- TiSe7 (P21/m): r2SCAN+D4 total magnetic moment per atom 0.00 Bohr magnetons per atom
- triclinic Rb3As4OBr4Cl2F7 (P1): r²SCAN total magnetic moment per atom 0.00 Bohr magnetons per atom
- CsCu3S2 (P-3m1): r²SCAN total magnetic moment per atom 0.00 Bohr magnetons per atom
- tetragonal RuCoSi3 (P-4c2): r²SCAN total magnetic moment per atom 0.15 Bohr magnetons per atom
- tetragonal Ti3N7 (I4/mmm): r²SCAN total magnetic moment per atom 0.00 Bohr magnetons per atom
- triclinic Ti2Al4Ni7BaO18 (P-1): r2SCAN+U total magnetic moment per atom 0.00 Bohr magnetons per atom
- trigonal MnTl2TeO6 (P-31c): r²SCAN total magnetic moment per atom 0.00 Bohr magnetons per atom
- Ac2HPO2 (Pbcm): r2SCAN+D4 total magnetic moment per atom 0.00 Bohr magnetons per atom
- tetragonal Gd2Ba6Te3O18 (I4/mmm): r²SCAN (remark: the magnetic order is undecided) total magnetic moment per atom 0.00 Bohr magnetons per atom
- tetragonal V6Zn7Mg2O24 (I-4): HSE total magnetic moment per atom 0.00 Bohr magnetons per atom
- cubic Ni6SbO8 (Fm-3m): r²SCAN total magnetic moment per atom 0.00 Bohr magnetons per atom
- MgAl2BiSbTe (P3m1): r2SCAN+rVV10 total magnetic moment per atom 0.00 Bohr magnetons per atom
- LaCuZnP2 (P3m1): r²SCAN total magnetic moment per atom 0.00 Bohr magnetons per atom
- monoclinic InCa4LiAs4 (P21): r²SCAN total magnetic moment per atom 0.00 Bohr magnetons per atom
- α-BiB3O6: HSE total magnetic moment per atom 0.00 Bohr magnetons per atom
- Ta3SiO6 (R-3): r2SCANh total magnetic moment per atom 0.00 Bohr magnetons per atom
- rhombohedral Mg3Sb2 (R-3c): r2SCAN+rVV10 total magnetic moment per atom 0.00 Bohr magnetons per atom
- alpha-Si3N4 (P31c): r²SCAN total magnetic moment per atom 0.00 Bohr magnetons per atom
- triclinic Fe5O6 (P-1): r2SCAN+U total magnetic moment per atom 0.00 Bohr magnetons per atom
- orthorhombic ordered Hf0.5Ti0.5O2 (Pbcn): r²SCAN total magnetic moment per atom 0.00 Bohr magnetons per atom
- rhombohedral YTb5N4 (R-3m): r²SCAN (remark: 4f moments left out; the magnetic order is undecided) total magnetic moment per atom 0.00 Bohr magnetons per atom
- VLuO3 perovskite: r2SCAN+U total magnetic moment per atom 0.40 Bohr magnetons per atom
- Hf3ZrO8 (Pnnn): r²SCAN total magnetic moment per atom 0.00 Bohr magnetons per atom
- orthorhombic AlGe2Si2As (Pmn21): r2SCAN+rVV10 total magnetic moment per atom 0.00 Bohr magnetons per atom
- tetragonal Os4TiMgSc4 (P4/m): GGA-PBEsol total magnetic moment per atom 0.00 Bohr magnetons per atom
- VWO4 (P2/c): r2SCANh total magnetic moment per atom 0.00 Bohr magnetons per atom
- orthorhombic Zn2MgO3 (Imm2): HSE total magnetic moment per atom 0.00 Bohr magnetons per atom
- rhombohedral Ti2HfB2C2 (R-3m): r²SCAN total magnetic moment per atom 0.00 Bohr magnetons per atom
- Ba3TiO5 (Amm2): r²SCAN total magnetic moment per atom 0.00 Bohr magnetons per atom
- hexagonal Rh3Ti2Zr3 (P63/mcm): r²SCAN (remark: the magnetic order is undecided) total magnetic moment per atom 0.14 Bohr magnetons per atom
- LiNbO3-type InFeO3: r2SCAN+U total magnetic moment per atom 0.00 Bohr magnetons per atom
- Y2SiO5 (Pnma): r²SCAN total magnetic moment per atom 0.00 Bohr magnetons per atom